monoclinic (P21/c) Hf0.5Zr0.5O2 with Ni on 9.38% of the cation sites and compensating vacancies on 4.69% of the O sites, stress-free, one quasi-random Zr15Hf14Ni3O61 cell by r²SCAN+rVV10 → density (ρ) 7.542 g/cc, effective IR-active phonon frequency 346 1/cm
quartz (SiO2) in No. 154, Cu_Si defect, M_tot = 2 μ_B at q = -1, M_tot = 1 μ_B at q = -2 by r2SCAN meta-GGA (remark: such energies were too low in their lab check) → photon energy of vertical emission on electron capture at charge -1, if radiative 1.59 eV, E_abs for electron photoemission to the conduction band from q = -2 (vertical) 3.51 eV, photon energy of vertical emission on hole capture at charge -2, if radiative 3.10 eV, E_abs for hole photoemission to the valence band from q = -1 (vertical) 5.02 eV
ferroelectric orthorhombic HfO2, Au_i defect, in the lowest-lying minimum on its diffusion path by DFT (PBEsol) (remark: a rival form or path lies close; not checked against measurements) → ΔV_rel (q = +3, EF = EV) 22.0 Å3, relaxation volume in charge state +3 with the Fermi level at the conduction band minimum 27.5 Å3
beta-Ga2O3 (C2/m) containing 1.6×10²¹ sulfur atoms per cubic centimeter in place of 2.78% of its oxygen atoms, periodic array of neutral dopants, site beside 3 Ga (1 of them tetrahedral), at the undoped r2SCAN lattice, site symmetry m by r2SCAN meta-GGA (remark: not checked against measurements) → ⟨dNN⟩ around S 2.234 angstrom, shortest bond length around S 2.168 angstrom, longest first-neighbour distance around the sulfur atom 2.267 angstrom, displacement of the S atom from its ideal lattice site 0.45 angstrom, average first-shell distance around the replaced atom in the undoped lattice 1.909 angstrom